DFT results

compound; space group; case; theory; remark; result
hydroxylated, reconstructed SrO-terminated (001) surface of tetragonal SrTiO3, with OH bridging two Sr and lattice OH, after adsorbing 1.7 HF per nm²; -; reaction HF(g) → HF(surface, split or whole), simulation cell with a 1.21 nm² cross-section parallel to the surface; r²SCAN+rVV10; not checked against measurements; "integral reaction energy at this coverage, averaged from zero coverage -1.84 eV; mean differential reaction energy over the coverage step from 0.8 per nm² to this coverage -1.89 eV"
A-La2O3; -; H_i–Ge_La complex, charge +1, spin 1/2, about Cs symmetry, nucleus: O with 1 Ge at 1.93 Å and 3 La at 2.53 to 2.58 Å, 1.93 Å from the atom with the most spin, mean of 2 alike; r²SCAN on HSE06 geometries; "this charge is never the stable one; in a test radical the isotropic part was over 25% off the all-electron value"; "isotropic ¹⁷O hyperfine constant A_iso -110 MHz; ¹⁷O anisotropic hfi parameter (A∥ − a)/2 -21.5 MHz"
amorphous form of Ga2O3; -; O atom (bonded to 3 Ga at 1.84 to 2.01 Å), no defects, quench #5; r2SCAN; "such values missed their lab check; a learned potential made the glass"; "oxygen-17 quadrupolar coupling C_Q 6.05 MHz; η (EFG) 0.60"
substrate-free Hf0.5Zr0.5O2 film 8 cation layers thick, cut parallel to the (011) plane of the monoclinic P21/c crystal; -; 38 Å² in-plane cell with alternate Hf and Zr layers, 3 O replaced by 3 × 2 F at each of the two surfaces; r²SCAN+rVV10; not checked against measurements; "⟨d_M–O⟩ for surface μ_3-O 2.08 Å; mean net Bader charge of surface O coordinated to 3 metal atoms -1.30 e"
4H-SiC; P63mc; B_C–Al_Si complex, 4H polytype, charge +1, spin 1/2, on the hexagonal site of Si and the quasi-cubic site of C, about Cs symmetry, nucleus: Al with 3 C at 1.93 Å and 1 B at 2.38 Å, part of the defect, 2.38 Å from the atom with the most spin; PBEsol on HSE06 geometries; "this charge is never the stable one; probably depends on the cell's size"; "e²qQ/h of ²⁷Al 24.7 MHz; Voronoi atomic spin population ρ 0.004 electrons"
subsurface interstitial N under the Sc-terminated ScSi(010) surface; -; axes c < a < b, the most weakly bound atom of an adsorbed layer of 5.2 N atoms/nm² (3 per cell), with the others left on the surface, most stable site 2.15 to 4.3 Å deep; BEEF-vdW on rescaled rev-vdW-DF2 geometries; the same calculation in rev-vdW-DF2 missed its lab check on pure metals; relative energy vs. surface N 0.01 eV
bare Si(100)-p(2×2) with buckled dimers; -; reaction SiH2Cl2 → SiH2Cl* + Cl* (dissociative adsorption), calculated in a cell of 1.18 square nanometers; rev-vdW-DF2//r²SCAN+rVV10; not checked against measurements; "adsorption energy prior to reaction (negative values indicate binding) -0.47 eV; reaction energy ΔE_r with respect to the isolated reactants -2.21 eV; ΔE_rxn relative to the separated reactants, best site found -2.26 eV"
monoclinic ZrO2; -; N_O–Ga_Zr complex, charge -1, spin 1/2, on the O site with 3 Zr at a mean 2.09 Å, about C1 symmetry, nucleus: Zr with 6 O at 2.04 to 2.27 Å and 1 N at 2.20 Å, 2.2 Å from the atom with the most spin; PBEsol on HSE06 geometries; this charge is never the stable one; "quadrupolar coupling constant of ⁹¹Zr -21.0 MHz; Voronoi atomic spin population ρ 0.001 electrons"
single Zn atom adsorbed on monolayer 1T-ZrS2; -; -; rev-vdW-DF2; the same calculation in r2SCAN+rVV10 missed its lab check on barriers; adatom migration barrier for hopping in the most favorable direction 0.052 eV
gas-phase dissociative ionization e⁻ + La(NH2)(OEt)2 → La(NH2)(OEt) + OEt⁺ (rearranged) + 2 e⁻; -; -; PBE0-D3(BJ)//ωB97X-D3(BJ); not checked against measurements; 0 K thermochemical limit for the reaction 10.84 eV
tetragonal rutile SnO2; -; Mo_Sn defect, charge +1, spin 1/2, about D2h symmetry, nucleus: Mo with 6 O at 1.94 to 1.99 Å, part of the defect and with the most spin; HSE06; "not checked against measurements; the sign means little, as η is near 1"; "quadrupole coupling constant e²qQ/h of ⁹⁵Mo -5.17 MHz; quadrupole asymmetry parameter 0.96"
tetragonal perovskite BaTiO3; -; Sc_Ti defect; DD-RSH-CAM; "the perfect host is probably unstable at 0 K; this charge state isn't settled"; "minimum Sc–O interatomic distance in charge state +1 2.01 Å; Sc displacement from the ideal lattice site, charge state +1 0.08 Å; minimum Sc–O interatomic distance in charge state 0 2.05 Å; Sc displacement from the ideal lattice site, charge state 0 0.06 Å; minimum Sc–O interatomic distance in charge state -1 2.04 Å; Sc displacement from the ideal lattice site, charge state -1 0.07 Å"
N2 adsorbed on aminated monoclinic HfO2(001), with 3.8 bridging NH2 and 3.8 bridging OH per nm²; -; molecular adsorption, coverage 0.95 nm⁻²; r²SCAN+rVV10; the surface is metastable, as it has a lower form; "deformation energy of the surface 0.03 eV; adsorbate distortion energy 0.00 eV; adsorbate-surface interaction energy relative to the deformed fragments -0.28 eV; nonlocal correlation contribution to the adsorption energy (dispersion) -0.14 eV; ZPE change on adsorption 0.04 eV; highest harmonic wavenumber of the adsorbate 2416 cm-1"
one additional H atom incorporated in an amorphous W4N matrix; -; in one simulation cell, at the highest saddle point of the most favorable long-range diffusion path, 1.85, 1.87 and 1.88 Å from neighboring W atoms, excluding zero-point energy; RPBE on rescaled r²SCAN geometries; "not checked against measurements; for H in metallic glasses such barriers are mostly above the measured ones; a learned potential made the glass"; "per-atom permeation barrier relative to gaseous H2 0.69 eV; activation barrier for diffusion 0.79 eV"
amorphous In-Ga-Zn oxide (In:Ga:Zn = 2:3:1); -; O atom (bonded to 1 In, 1 Ga and 1 Zn at 1.94 to 2.14 Å), defect-free, quenched sample 4; r2SCAN; "such values missed their lab check; a learned potential made the glass"; "oxygen-17 quadrupolar coupling C_Q 4.54 MHz; η (EFG) 0.43"
zinc-blende Si0.5Ge0.5; -; Ta_Si defect, an ordered alloy, charge 0, spin 1/2, about D2d symmetry, nucleus: Ta with 4 Ge at 2.53 Å, part of the defect and with the most spin; PBEsol on HSE06 geometries; -; Voronoi atomic spin population ρ 0.653 electrons
parallel CdI2-type CaBr2 bilayer, AbC BcA stacking (sites lettered from the bottom, anions in capitals); -; stacking order: bottom → top, anions: uppercase; r²SCAN+rVV10; -; "interlayer distance between facing atomic planes 3.155 Å; interlayer shear mode frequency in the rigid-layer approximation 15.6 cm-1; out-of-plane rigid-layer mode frequency 29.5 cm-1"
low-density a-InGaZnO4 (ρ = 4.75 g/cm³); -; "O atom (bonded to 1 In, 2 Ga and 1 Zn; 2.88 Å from the defect) at an O vacancy with one H 4.1 Å away (charge +1; as H on metal; the missing O was bonded to 2 Ga and 1 Zn; the metals nearest to the vacant site are Zn at 2.0 Å, Ga at 2.5 Å, Ga at 3.3 Å, In at 3.6 Å and In at 3.7 Å)"; r2SCAN; "not checked against measurements; a learned potential made the glass; includes a lasting rearrangement of the glass; without the cell's charged background, about 0.2 eV higher per unit of positive charge; with the core hole its sign may differ"; "O 1s BE shift (initial state only) vs. mean O BE of the defect-free film 0.32 eV; initial-state ΔBE(O 1s) vs. the same atom without the defect -0.33 eV"
CH3NCH adsorbed on RuAl(110) exposing both Al and Ru atoms; -; -; rev-vdW-DF2; this method missed its lab check; formation energy referenced to gas-phase CH4, NH3 and H2 1.28 eV
inward diffusion of H at the Ru(10-10) surface; -; the most weakly bound atom of an adsorbed layer of 14.4 H atoms/nm² (10 per cell), with the others left on the surface, from its most stable site on the surface to that up to 2.15 Å deep, no tunneling; BEEF-vdW + harmonic transition-state theory on rescaled rev-vdW-DF2 geometries and vibrations; "not checked against measurements; the saddle leads to a state with another adatom moved"; "log₁₀(k/s⁻¹) at 200 °C 0.6; log₁₀(k/s⁻¹) at 300 °C 2.7; log₁₀(k/s⁻¹) at 400 °C 4.3"
amorphous oxide with a metal composition of In:Ga:Zn = 1:3:2; -; "O atom (neighbours Ga at 1.85 Å (which has 4 O), Ga at 1.90 Å (4 O), Zn at 1.92 Å (4 O); 2.28 Å from the defect) at an O vacancy (charge 0; the missing O was bonded to 1 In, 1 Ga and 2 Zn; nearest metals In at 1.5 Å, Zn at 1.8 Å, Ga at 2.0 Å, Zn at 2.5 Å and Ga at 3.6 Å), broadened by 1 eV, energy scale aligned to the experimental peak of ZnO"; r²SCAN with a full core hole; "not checked against measurements; a learned potential made the glass"; "σ_peak (O K-edge absorption, 1st of 2 peaks) 1.05 Mb; cross section at the 2nd of 2 maxima in the O K-edge NEXAFS 0.63 Mb"
Gd-substituted GaN in the layered hexagonal phase, kept flat, with Gd at 33.3% cation-site occupancy; -; in-plane cell vectors of the wurtzite phase's (0001) plane scaled by -1% biaxial strain, one special quasi-random Ga32Gd16N48 cell; PBEsol; not checked against measurements; ΔE vs. wurtzite film 365.3 meV per formula unit
reaction cod* + O* → cyclo[CH2CH2CHCHCH2CHCHCH]* + OH* on Pt(111); -; cod: 1,5-cyclooctadiene; rev-vdW-DF2; -; "stretched C-H bond length in the TS geometry (bond breaking) 1.32 Å; H-O bond length in the transition state (forming bond) 1.25 Å; modulus of the imaginary harmonic frequency of the transition structure on a rigid slab 1047 cm-1; net Bader charge of the adsorbate at the transition state -0.36 e; ZPE correction to the forward barrier -0.13 eV"
polar orthorhombic (Pca21) HfO2 with La on 6.25% of the cation sites and compensating vacancies on 1.56% of the O sites; -; (111) film at +3% biaxial strain, one quasi-random Hf30La2O63 cell, single domain, axis 1 the long one and 3 along the polarization as counted from fluorite; PBEsol; not checked against measurements; "piezoelectric tensor component e33 -2.48 C m⁻²; piezoelectric tensor component e31 -4.55 C m⁻²; piezoelectric tensor component e32 -3.02 C m⁻²; piezoelectric tensor component e15 -0.67 C m⁻²; piezoelectric tensor component e24 0.64 C m⁻²"